Task: estimate the r²SCAN+rVV10 result for Bi3S6Sb (P21/m) (element: S).
Answer: energy to create one sulfur vacancy on a crystal facet 1.62 eV